First-principles data

VMg$_{2}$SrF$_{8}$ (Cmmm) was studied in r²SCAN+U, where its bulk over shear modulus equals 2.65, its longitudinal sound speed equals 6.13 km/s, its transverse sound speed equals 3.07 km/s, its mean sound speed equals 3.45 km/s, its Debye temperature equals 434 K and its minimum lattice thermal conductivity equals 1.2 W/(m K). Ag$_{2}$CaGeS$_{4}$ (I222) was studied in r2SCAN meta-GGA, where its bulk over shear modulus equals 3.48, its longitudinal sound speed equals 3.69 km/s, its transverse sound speed equals 1.68 km/s, its mean sound speed equals 1.89 km/s, its Debye temperature equals 202 K and its minimum lattice thermal conductivity equals 0.50 W/(m K). Within r2SCAN meta-GGA, CoNi2 (C2/c) (remark: metallic, and in good metals electrons carry most of the heat) is found to have a bulk over shear modulus of 2.09, a longitudinal sound speed of 6.26 km/s, a transverse sound speed of 3.38 km/s, a mean sound speed of 3.78 km/s, a Debye temperature of 512 K and a minimum lattice thermal conductivity of 1.5 W/(m K). Within r2SCAN meta-GGA, SnPtMg$_{2}$ (P6$_{3}$/mmc) (remark: metallic, and in good metals electrons carry most of the heat) is found to have a bulk over shear modulus of 2.27, a longitudinal sound speed of 4.39 km/s, a transverse sound speed of 2.31 km/s, a mean sound speed of 2.58 km/s, a Debye temperature of 286 K and a minimum lattice thermal conductivity of 0.69 W/(m K). C$_{4}$H$_{22}$Cl$_{3}$NdO$_{10}$ (P$\bar{1}$) was studied in r²SCAN+rVV10, where its bulk over shear modulus equals 2.50, its longitudinal sound speed equals 4.47 km/s, its transverse sound speed equals 2.28 km/s, its mean sound speed equals 2.56 km/s, its Debye temperature equals 363 K and its minimum lattice thermal conductivity equals 1.1 W/(m K). Ga$_{4}$Y (Imma) was studied in r2SCAN meta-GGA (remark: metallic, and in good metals electrons carry most of the heat), where its bulk over shear modulus equals 2.16, its longitudinal sound speed equals 4.32 km/s, its transverse sound speed equals 2.31 km/s, its mean sound speed equals 2.58 km/s, its Debye temperature equals 289 K and its minimum lattice thermal conductivity equals 0.71 W/(m K). In$_{2}$Rb$_{4}$S$_{5}$ (P$\bar{1}$) was studied in r²SCAN+rVV10, where its bulk over shear modulus equals 2.33, its longitudinal sound speed equals 3.10 km/s, its transverse sound speed equals 1.62 km/s, its mean sound speed equals 1.81 km/s, its Debye temperature equals 172 K and its minimum lattice thermal conductivity equals 0.36 W/(m K). titanium dioxide (TiO$_{2}$) (P3$_{1}$21) was studied in r2SCAN meta-GGA, where its bulk over shear modulus equals 0.70, its longitudinal sound speed equals 2.95 km/s, its transverse sound speed equals 2.07 km/s, its mean sound speed equals 2.25 km/s, its Debye temperature equals 256 K and its minimum lattice thermal conductivity equals 0.58 W/(m K). In experiments on TiO2 (phase not stated), the transverse speed of sound is 5.13 km/s (298 K). In experiments on TiO2 (rutile, P42/mnm), the longitudinal speed of sound is 9400 m/s (average value) and the Debye temperature is 760 K. Ru$_{2}$Y$_{2}$Si (C2/c) was studied in r2SCAN meta-GGA (remark: metallic, and in good metals electrons carry most of the heat), where its bulk over shear modulus equals 4.28, its longitudinal sound speed equals 4.79 km/s, its transverse sound speed equals 2.02 km/s, its mean sound speed equals 2.29 km/s, its Debye temperature equals 252 K and its minimum lattice thermal conductivity equals 0.68 W/(m K). V$_{2}$BiCs$_{3}$O$_{8}$ (P$\bar{3}$m1) was studied in r2SCAN meta-GGA, where its bulk over shear modulus equals 2.47, its longitudinal sound speed equals 3.77 km/s, its transverse sound speed equals 1.93 km/s, its mean sound speed equals 2.17 km/s, its Debye temperature equals 239 K and its minimum lattice thermal conductivity equals 0.58 W/(m K). Within r2SCAN meta-GGA, Ga$_{2}$MgBiO$_{6}$ (C2/c) is found to have a bulk over shear modulus of 2.28, a longitudinal sound speed of 5.56 km/s, a transverse sound speed of 2.93 km/s, a mean sound speed of 3.27 km/s, a Debye temperature of 420 K and a minimum lattice thermal conductivity of 1.2 W/(m K). MoTaCa$_{2}$O$_{6}$ (P2$_{1}$/c) was studied in r²SCAN+U, where its bulk over shear modulus equals 1.96, its longitudinal sound speed equals 6.91 km/s, its transverse sound speed equals 3.81 km/s, its mean sound speed equals 4.25 km/s, its Debye temperature equals 548 K and its minimum lattice thermal conductivity equals 1.5 W/(m K). TiV(PO4)2 (P1) was studied in r²SCAN+U, where its bulk over shear modulus equals 2.24, its longitudinal sound speed equals 8.32 km/s, its transverse sound speed equals 4.40 km/s, its mean sound speed equals 4.92 km/s, its Debye temperature equals 635 K and its minimum lattice thermal conductivity equals 1.8 W/(m K). Within r2SCAN meta-GGA, SrCa2Ag3 (P4/mmm) (remark: metallic, and in good metals electrons carry most of the heat) is found to have a bulk over shear modulus of 2.33, a longitudinal sound speed of 3.36 km/s, a transverse sound speed of 1.76 km/s, a mean sound speed of 1.97 km/s, a Debye temperature of 196 K and a minimum lattice thermal conductivity of 0.43 W/(m K). VTaCu$_{6}$Se$_{8}$ (P$\bar{4}$m2) was studied in r2SCAN meta-GGA, where its bulk over shear modulus equals 1.62, its longitudinal sound speed equals 3.49 km/s, its transverse sound speed equals 2.03 km/s, its mean sound speed equals 2.26 km/s, its Debye temperature equals 239 K and its minimum lattice thermal conductivity equals 0.53 W/(m K). Within r²SCAN+U+rVV10, MoO$_{5}$P (P4/n) is found to have a bulk over shear modulus of 1.22, a longitudinal sound speed of 5.73 km/s, a transverse sound speed of 3.59 km/s, a mean sound speed of 3.95 km/s, a Debye temperature of 523 K and a minimum lattice thermal conductivity of 1.4 W/(m K). Ir$_{3}$TiLa$_{2}$Si$_{4}$ (P$\bar{4}$m2) was studied in r2SCAN meta-GGA (remark: metallic, and in good metals electrons carry most of the heat), where its bulk over shear modulus equals 3.69, its longitudinal sound speed equals 4.74 km/s, its transverse sound speed equals 2.11 km/s, its mean sound speed equals 2.39 km/s, its Debye temperature equals 270 K and its minimum lattice thermal conductivity equals 0.72 W/(m K). La$_{10}$Si$_{3}$Sb$_{3}$ (P$\bar{6}$2m) was studied in r2SCAN meta-GGA (remark: metallic, and in good metals electrons carry most of the heat), where its bulk over shear modulus equals 1.83, its longitudinal sound speed equals 3.89 km/s, its transverse sound speed equals 2.18 km/s, its mean sound speed equals 2.43 km/s, its Debye temperature equals 228 K and its minimum lattice thermal conductivity equals 0.46 W/(m K). Within r2SCAN meta-GGA, Y3FeB7 (Cmcm) (remark: metallic, and in good metals electrons carry most of the heat) is found to have a bulk over shear modulus of 1.13, a longitudinal sound speed of 8.34 km/s, a transverse sound speed of 5.31 km/s, a mean sound speed of 5.84 km/s, a Debye temperature of 774 K and a minimum lattice thermal conductivity of 2.1 W/(m K). Within r²SCAN+rVV10, AlGaMgTeSe$_{3}$ (P1) is found to have a bulk over shear modulus of 1.90, a longitudinal sound speed of 3.89 km/s, a transverse sound speed of 2.16 km/s, a mean sound speed of 2.41 km/s, a Debye temperature of 240 K and a minimum lattice thermal conductivity of 0.51 W/(m K). Within r2SCAN meta-GGA, L12 Ni3Pd (Pm-3m) (remark: metallic, and in good metals electrons carry most of the heat) is found to have a bulk over shear modulus of 2.33, a longitudinal sound speed of 5.69 km/s, a transverse sound speed of 2.97 km/s, a mean sound speed of 3.32 km/s, a Debye temperature of 435 K and a minimum lattice thermal conductivity of 1.3 W/(m K). V$_{2}$SiO$_{4}$ (Fd$\bar{3}$m) was studied in r²SCAN+U, where its bulk over shear modulus equals 1.87, its longitudinal sound speed equals 8.71 km/s, its transverse sound speed equals 4.87 km/s, its mean sound speed equals 5.42 km/s, its Debye temperature equals 749 K and its minimum lattice thermal conductivity equals 2.2 W/(m K). Within r²SCAN+U, Ca(VO)$_{2}$(PO$_{4}$)$_{2}$·4H$_{2}$O (P1) is found to have a bulk over shear modulus of 2.08, a longitudinal sound speed of 6.87 km/s, a transverse sound speed of 3.72 km/s, a mean sound speed of 4.15 km/s, a Debye temperature of 586 K and a minimum lattice thermal conductivity of 1.8 W/(m K). Within r²SCAN+rVV10, IrFeSr$_{2}$ (R3m) (remark: metallic, and in good metals electrons carry most of the heat) is found to have a bulk over shear modulus of 2.45, a longitudinal sound speed of 2.90 km/s, a transverse sound speed of 1.49 km/s, a mean sound speed of 1.67 km/s, a Debye temperature of 158 K and a minimum lattice thermal conductivity of 0.33 W/(m K).